Calculated properties

We ran r²SCAN+rVV10 on C$_{6}$H$_{18}$FeHgN$_{4}$Sb$_{2}$Se$_{5}$ [P$\bar{1}$] and found that its shortest N–H distance is 1.02 Å, its shortest H–C distance is 1.09 Å, its shortest N–C distance is 1.47 Å, its shortest N–Fe distance is 2.09 Å, its shortest Fe–Se distance is 2.50 Å and its shortest H–Se distance is 2.53 Å.
We ran DFT-r2SCAN on Ag1 Al1 [Pmmn] and found that its shortest Ag–Al distance is 2.75 Å.
When C$_{9}$H$_{7}$FO$_{2}$S [P$\bar{1}$] is calculated with r²SCAN+rVV10, the shortest C–H distance is 1.07 Å, the minimum C–C interatomic distance is 1.20 Å, the shortest C–F distance is 1.34 Å and the shortest O–S distance is 1.45 Å.
When Pd6 Sc1 V1 [P4/mmm] is calculated with DFT-r2SCAN, the minimum Pd–Pd interatomic distance is 2.73 Å, the shortest V–Pd distance is 2.73 Å and the shortest Sc–Pd distance is 2.77 Å.
When Pt1 Ta4 W3 [Pmmm] is calculated with DFT-r2SCAN, the shortest Ta–W distance is 2.74 Å and the shortest Ta–Pt distance is 2.80 Å.
When C$_{9}$H$_{9}$N [P2$_{1}$/c] is calculated with r²SCAN+rVV10, the shortest C–H distance is 1.08 Å, the minimum C–C interatomic distance is 1.21 Å and the shortest C–N distance is 1.34 Å.
When BaZn6Ge2 [P4/mmm] is calculated with DFT-r2SCAN, the shortest Zn–Ge distance is 2.55 Å, the minimum Zn–Zn interatomic distance is 2.69 Å and the shortest Ba–Ge distance is 3.37 Å.
When Na2UPo3 [C2/m] is calculated with r²SCAN+rVV10, the shortest U–Po distance is 3.15 Å and the shortest Na–Po distance is 3.20 Å.
We ran DFT-r2SCAN on Ga2S3 [P21/c] and found that its shortest Ga–S distance is 2.21 Å.
When Rb1 S1 Se1 U1 [R3m] is calculated with r²SCAN+rVV10, the shortest U–S distance is 2.84 Å, the shortest U–Se distance is 2.95 Å and the shortest Rb–S distance is 3.32 Å.
We ran DFT-r2SCAN on D1a TiCu$_{4}$ and found that its minimum Cu–Cu interatomic distance is 2.56 Å and its shortest Ti–Cu distance is 2.59 Å.
When Co1 Pt6 Rh1 [P4/mmm] is calculated with DFT-r2SCAN, the shortest Co–Pt distance is 2.73 Å, the minimum Pt–Pt interatomic distance is 2.73 Å and the shortest Rh–Pt distance is 2.75 Å.